Simulation summary

formula & symmetry & system & functional & remark & result \\
\hline
Re3MoO12 & No. 123 & - & DFT-LDA & - & theoretical band gap 0.0 eV \\
NiAs-type chromium(II) selenide & - & +5.4% [1-100]/[0001] shear strain & DFT (PBE) & not the ground state & net magnetic moment 1.9 μB/atom \\
ordered Ge0.5Si0.5O2 & No. 31 & +3% [001]/[100] shear strain & DFT (r2SCAN) & - & hole mass (harmonic mean over directions) 1.287 m_e; energy relative to the unstrained cell 4.669 meV/atom; shear stress 5.835 GPa \\
AgLiTa2O6 & Cmmm & - & vdW-DF & - & theoretical band gap 1.7 eV \\